Within r²SCAN+rVV10, the reaction Si-N + HCl → Si-Cl + H-N of one molecule with one Si-N bond in amorphous SiOCN containing 11 atomic percent hydrogen (modeled as Si40O40N18C10H14) (at one 1.75 Å bond picked for a low product, with the attacked Si bonded to 2 O and 2 N, and the leaving N to 3 Si at angles of 125° and 126° to the bond, at the transition state) (remark: the glass is a bond-switching model; the highest of 2 saddles) is found to have an attacked-Si Bader charge of 3.11 e, a Bader charge on the leaving N atom of -2.01 e, a QTAIM charge of the molecule's Cl atom of -0.75 e and a q_Bader(transferred H) of 0.46 e.
Within r²SCAN+rVV10, the reaction Si-O + NH3 → Si-NH2 + H-O of one molecule with one Si-O bond in amorphous Si42C10O64 cell representing H-free SiOC with 9 at.% C (product of attack on Si bonded to 3 O and 1 C at one representative 1.66 Å bond, displacing O bonded to 2 Si at 129° to that bond) (remark: the glass is a bond-switching model) is found to have an attacked-Si Bader charge of 3.13 e, a Bader charge on the leaving O atom of -1.52 e, a QTAIM charge of the molecule's N atom of -1.66 e and a q_Bader(transferred H) of 0.66 e.
Within r²SCAN+rVV10, the reaction Si-O + H2O → Si-OH + H-O of one molecule with one Si-O bond in a-SiO2 (initial structure without the molecule, one site selected for a low TS, d(Si–O) = 1.61 Å, ∠Si–O–Si = 132°, neighbors: 4 O (attacked Si), 2 Si (leaving O)) (remark: a learned potential made the glass) is found to have an attacked-Si Bader charge of 3.25 e and a Bader charge on the leaving O atom of -1.63 e.
The reaction Si-O + H2 → Si-H + H-O of one molecule with one Si-O bond in borophosphosilicate glass with three B and two P to 14 Si (modelled as Si28B6P4O75) (at one 1.61 Å bond picked as typical, with the attacked Si bonded to 4 O, and the leaving O to 2 Si at an angle of 137° to the bond, before the molecule comes) was studied in r²SCAN+rVV10 (remark: the glass is a bond-switching model), where its attacked-Si Bader charge equals 3.27 e and its Bader charge on the leaving O atom equals -1.63 e.
The reaction Si-O + NH3 → Si-NH2 + H-O of one molecule with one Si-O bond in Si32C16O48H32 supercell representing OSG (SiCOH) with one CH2 bridge per three oxygen bridges (in the final state, for one site chosen for a low-lying TS (bond length 1.62 Å, attacked Si neighbors: 4 O, leaving O neighbors: 2 Si, Si–O–Si angle: 162°)) was studied in r²SCAN+rVV10 (remark: the glass is a bond-switching model), where its attacked-Si Bader charge equals 3.23 e, its Bader charge on the leaving O atom equals -1.50 e, its QTAIM charge of the molecule's N atom equals -1.67 e and its q_Bader(transferred H) equals 0.68 e.
Within r²SCAN+rVV10, the reaction Si-O + NH3 → Si-NH2 + H-O of one molecule with one Si-O bond in a-Si4O5N2 (at the TS for a typical Si–O bond with length 1.61 Å and Si–O–Si angle 131°, attacked Si having 3 O and 1 N neighbors, leaving O having 2 Si) (remark: a learned potential made the glass; the attacked bond doesn't fully break) is found to have an attacked-Si Bader charge of 3.21 e, a Bader charge on the leaving O atom of -1.55 e, a QTAIM charge of the molecule's N atom of -1.60 e and a q_Bader(transferred H) of 0.65 e.
The reaction Si-N + H2 → Si-H + H-N of one molecule with one Si-N bond in a-Si3N4 (before exposure to the molecule, at a single typical 1.75 Å bond, target Si 4-fold coordinated by N, leaving N 3-fold by Si at 113° and 123° to the bond) was studied in r²SCAN+rVV10 (remark: a learned potential made the glass), where its attacked-Si Bader charge equals 3.08 e and its Bader charge on the leaving N atom equals -2.32 e.
The reaction Si-CH3 + H2O → Si-OH + CH4 of one molecule with one Si-CH3 bond in carbon-doped oxide (SiCOH) with two CH3 for every three Si (amorphous Si27C18O45H54 model) (single representative site before gas exposure, Si-C length 1.84 Å, attacked Si coordination 3 O + 1 C, leaving C coordination 3 H + 1 Si, angles at C of 109, 110 and 113 deg to the bond) was studied in r²SCAN+rVV10 (remark: the glass is a bond-switching model), where its attacked-Si Bader charge equals 3.16 e and its Bader charge on the leaving C atom equals -0.77 e.